Calculated properties

At the HSE06@PBE level, rhombohedral Sr$_2$NI in R$\bar{3}$m, #166 shows a calculated band-gap energy of 2.76 eV.

At the GW (G₀W₀@PBE) level, orthorhombic ordered Ge$_{0.5}$Si$_{0.5}$O$_2$ in Cmmm, #65 shows a calculated band-gap energy of 5.55 eV.

According to DFT-PBE, hexagonal ordered In$_{0.25}$Sc$_{0.75}$N in P$\bar{6}$m2, #187 has a calculated band-gap energy of 1.18 eV.

According to DFT-HSE06, C40 WSi$_2$ (-3.6% biaxial strain in the (0001) plane) has a calculated band-gap energy of 0.79 eV. In the lab, WSi2 (hexagonal, P6222) shows a band gap of 0.4 eV (film, from temperature dependence of resistivity, resistivity versus temperature).